[r2SCAN on r2SCAN+rVV10 geometries] bare Ir(111), N atom (bonded to 2 C and Hf, and to Ir of the surface; one of 3 alike) of intact adsorbed HfCp(NMe2)3, coverage 0.98 per nm²: Bader charge of N (ground state) = -1.18 e, Bader charge of N (with the core hole, counting its charge) = -1.17 e, adsorbate's gain of Bader electrons with the core hole (which overstates the charge transfer) = 0.68
[r2SCAN] Si2N2O (Cmc21), N on O's site next to N on O's site, charge 0, atom: N with 1 N at 1.57 Å and 2 Si at 1.74 Å, part of the defect: Bader charge of N (ground state) = -1.52 e, change in the Bader charge of N (from the perfect crystal) = 0.79 e
[r2SCAN on r2SCAN+rVV10 geometries] F-terminated Si(100)-(2×1) (one F per dimer atom), N atom (in C5H5N; bonded to 2 C, and to Si of the surface) of reacted pyridine (inserted into a surface Si-Si bond), at a coverage of 0.85/nm² (remark: other products may be lower): Bader charge of N (ground state) = -1.59 e, Bader charge of N (with the core hole, counting its charge) = -1.36 e, adsorbate's gain of Bader electrons with the core hole (which overstates the charge transfer) = 0.37
[r2SCAN on r2SCAN+rVV10 geometries] pristine β-Si3N4(10-10), surface N atom (bonded to 3 Si; 0.4 Å below the surface's top heavy atom; one of 12 alike): Bader charge of N (ground state) = -2.29 e, Bader charge of N (with the core hole, counting its charge) = -1.71 e, range of the initial-state N 1s shifts over the like atoms (highest less lowest) = 0.25 eV
[r2SCAN (VASP)] germanium (Ge) (Fd-3m, cubic), Ge-site N at the (111) ESF, charge state +1: Bader charge of N (on the site nearest the fault plane) = -1.3 e, shortest N-Ge distance (on the site nearest the fault plane) = 2.131 Å, displacement of N off its site (on the site nearest the fault plane) = 0.00 Å, Bader charge of N (far from the fault) = -1.3 e, shortest N-Ge distance (far from the fault) = 2.135 Å, displacement of N off its site (far from the fault) = 0.00 Å
[r2SCAN] TiN(001)/m-HfO2(010)/TiN(001) (+3.7 O/nm²), N atom (bonded to 4 Ti at 1.98 to 2.19 Å and 1 La at 2.50 Å; bonded to the added La; in the electrode's outer plane) at La on Ti's site (0.5 Å outside the electrode's outer plane) in a stack (remark: one small model of the interface): Bader charge of N (ground state) = -1.61 e
[r2SCAN on r2SCAN+rVV10 geometries] bare (100) face of TiN, surface N atom (bonded to 5 Ti, and to Mo of the adsorbate; level with the adsorbate-free surface's top heavy atom) beside the adsorbed product of the step MoO2Cl2 → MoO2Cl* + Cl*, at a coverage of 0.86/nm² (remark: the product may have lower forms): Bader charge of N (ground state) = -1.71 e, Bader charge of N (with the core hole, counting its charge) = -1.45 e
[r2SCAN on r2SCAN+rVV10 geometries] clean C54-TiSi2(001), N atom (bonded to 2 H and N) of intact adsorbed N2H4, at a coverage of 0.64/nm² (remark: the thin slab distorts; the surface is metastable, as it has a lower form): Bader charge of N (ground state) = -0.77 e, Bader charge of N (with the core hole, counting its charge) = -0.95 e, adsorbate's gain of Bader electrons with the core hole (which overstates the charge transfer) = 0.54